ZrO2 with the monoclinic P21/c crystal structure, film constrained in plane to the (111) net of the polar phase, biaxially strained by +3%, in its own energetically favored orientation; r2SCAN+rVV10; effective coordination number of Zr: 6.7; average length of bonds to Zr: 2.146 angstrom; effective coordination number of O: 3.4; average length of bonds to O: 2.143 angstrom